{"formula": "Cl4MnNa2", "sg": "Pbam, no. 55", "case": "uniaxial [001] strain of +1.5%", "xc": "DFT-PBE", "longest Mn bond length in the first coordination shell [Å]": 2.618, "mean transverse normal strain [%]": -0.462}
{"formula": "Mn4GaAlB4", "sg": "Cmmm", "xc": "DFT-PBEsol", "longest Mn bond length in the first coordination shell [Å]": 2.161}
{"formula": "MnFe2Co", "sg": "C2/m", "case": "-1.2% uniaxial strain along [100]", "xc": "DFT-PBE", "longest Mn bond length in the first coordination shell [Å]": 2.471, "mean transverse normal strain [%]": 0.314}
{"formula": "CrGeMnP", "sg": "Cm, no. 8", "case": "uniaxial [100] strain of -3%", "xc": "DFT-PBEsol", "remark": "doubtful", "longest Mn bond length in the first coordination shell [Å]": 2.483, "mean transverse normal strain [%]": 0.740}
{"formula": "Cu3Mn", "sg": "Pmmm, no. 47", "xc": "DFT-PBEsol", "longest Mn bond length in the first coordination shell [Å]": 2.575}
{"formula": "MnVO4", "sg": "Cmcm", "case": "-1.5% uniaxial strain along [100]", "xc": "DFT (LDA)", "longest Mn bond length in the first coordination shell [Å]": 1.903, "mean transverse normal strain [%]": 0.664}
{"formula": "BeMnV", "sg": "Ama2, no. 40", "case": "+1% (001) biaxial strain", "xc": "DFT-PBEsol", "longest Mn bond length in the first coordination shell [Å]": 2.675, "lattice strain perpendicular to the (001) planes [%]": -0.717}
{"formula": "manganese thiochromite", "sg": "C2/m, no. 12", "case": "uniaxial [010] strain of +2.4%", "xc": "DFT-PBEsol", "longest Mn bond length in the first coordination shell [Å]": 2.477, "mean transverse normal strain [%]": -0.507}
{"formula": "FeMnNi", "sg": "Imm2, no. 44", "xc": "DFT-PBEsol", "remark": "doubtful", "longest Mn bond length in the first coordination shell [Å]": 2.479}
{"formula": "MnW", "sg": "Cmmm, no. 65", "xc": "DFT-PBE", "longest Mn bond length in the first coordination shell [Å]": 3.138}
{"formula": "FeMnNi2", "sg": "Imm2, no. 44", "case": "+0.5% (001) biaxial strain", "xc": "DFT-PBEsol", "longest Mn bond length in the first coordination shell [Å]": 2.495, "lattice strain perpendicular to the (001) planes [%]": -0.531}